Calculated properties

According to r2SCAN+D3(BJ), a substitutional Bi impurity at the S site (site 1 of 4) in Nb2MoVS8 (Imm2) (1 in 16) has a density of states within about 0.4 eV of the Fermi energy of 0.598 states/eV per atom. At the DFT (r2SCAN) level, the (100) surface of Ti3GaC (P4/mbm) (5.8 Å film) shows an E_surf of 2.4 J/m2.